Computed values

crystal	system	functional	remark	energy of the transition state less that on the clean surface, both relative to the gas [eV]
*Ir(CH2CHCH2)3 → *Ir(CH2CHCH2)2(CH2CHCH) + *H on CH2CHCH2*-precovered Ir(111), 1.9 CH2CHCH2* nm⁻²	simulation cell of 1.61 nm² in the surface plane	RPBE//rev-vdW-DF2	the clean surface was searched harder than the layer; it binds differently on the clean surface	0.49
Rh(acac)(CO)2* → Rh(acac)(CO)* + CO* step on rhodium (211) bearing 11.2 B per nm²	1.78 nm² cell, acac: acetylacetonate	RPBE//rev-vdW-DF2	the surface itself rearranges; it binds differently on the clean surface	0.59
the reaction HCOOH* → HCOO* + H* on Ru(10-15) precovered with 0.6 cymene per nm²	1.69 nm² cell, cymene: p-cymene	RPBE//rev-vdW-DF2	the search may have missed a lower arrangement of the layer; the clean surface's value is doubtful; the clean surface's cell may differ in width	0.36
the reaction Mo((CH3)3CN)2Cl2* → Mo((CH3)3CN)Cl2* + (CH3)3CN* on Mo(110) precovered with 9.1 CO per nm²	1.75 nm² cell	optB88-vdW//rev-vdW-DF2	the same calculation in rev-vdW-DF2 missed its lab check on clean surfaces' barriers; the barrier may be far too high, as the path may not begin at the reactant's lowest pose; the surface itself rearranges; the layer rearranges into a higher form than its reference, and a lower one may exist; the clean surface was searched harder than the layer; only an estimate, as no saddle converged	4.14